First-principles data

## interstitial B at the coincidence interface of C54 TiSi2(001) with Ta-terminated WC-type TaN(0001), 1 solute atom/1.38 nm², supercell matching 7:19 surface cells, rotation θ = 4.2°, ε(TaN) = -1.2%, -1.8%, with a < b < c
RPBE results
remark: the same calculation in r2SCAN missed its lab check; an idealized interface, with no sites tried inside the TaN; the conductor would break within itself first
change in Griffith work of interfacial separation per solute atom (Rice-Wang, negative if embrittling), solute on the TiSi2 fracture surface: 0.03 eV